Computed values

tetragonal HfZrCu (space group P4/nmm, tetragonal)
functional: DFT-PBEsol
C33: 165.8 GPa
C44: 69.88 GPa
directionally averaged bare plasma frequency: 3.797 eV
in-plane Drude plasma frequency: 4.034 eV
intraband plasma energy for polarisation parallel to the c axis: 3.274 eV
directionally averaged resistivity–mean free path product: 16.20 10⁻¹⁶ Ω m²

BNbO4 (space group I41/amd)
functional: DFT (r2SCAN)
C33: 634.8 GPa
C44: 159.2 GPa
ν (Hill average): 0.262
vL (polycrystal): 9.693 km/s
transverse elastic wave velocity in the polycrystal: 5.508 km/s
Debye temperature from elastic constants: 880.2 K

Ga4PAsSb2 (space group R3m)
functional: DFT-PBEsol
C33: 127.5 GPa
C44: 32.55 GPa
ν (Hill average): 0.253
empirically estimated Vickers hardness: 5.431 GPa
vL (polycrystal): 4.555 km/s
transverse elastic wave velocity in the polycrystal: 2.620 km/s

tetragonal CaZr2Pt2 (space group I4/mmm, tetragonal)
functional: DFT-PBEsol
C33: 148.8 GPa
C44: 29.91 GPa
directionally averaged bare plasma frequency: 3.328 eV
in-plane Drude plasma frequency: 3.163 eV
intraband plasma energy for polarisation parallel to the c axis: 3.636 eV
directionally averaged resistivity–mean free path product: 20.51 10⁻¹⁶ Ω m²

tetragonal TiV3Ru4 (space group P4/mmm, tetragonal)
functional: DFT-PBEsol
C33: 391.5 GPa
C44: 105.9 GPa
ν (Hill average): 0.330
vL (polycrystal): 6.524 km/s
transverse elastic wave velocity in the polycrystal: 3.290 km/s
Debye temperature from elastic constants: 462.9 K

tetragonal CuNbGe (space group I4/mmm, tetragonal)
functional: DFT-PBEsol
C33: 281.1 GPa
C44: 84.19 GPa
directionally averaged resistivity–mean free path product: 24.49 10⁻¹⁶ Ω m²
(ρλ)_ab: 21.23 10⁻¹⁶ Ω m²
ν (Hill average): 0.293
vL (polycrystal): 5.851 km/s

NbMo5Ir2 (space group P-4m2)
functional: DFT-PBEsol
C33: 513.6 GPa
C44: 87.20 GPa
ν (Hill average): 0.323
vL (polycrystal): 5.889 km/s
transverse elastic wave velocity in the polycrystal: 3.013 km/s
Debye temperature from elastic constants: 404.6 K

tetragonal Nb2NiSi2 (space group P4/mbm, tetragonal)
functional: DFT-PBEsol
C33: 267.9 GPa
C44: 150.5 GPa
ν (Hill average): 0.289
vL (polycrystal): 6.924 km/s
transverse elastic wave velocity in the polycrystal: 3.773 km/s
Debye temperature from elastic constants: 518.2 K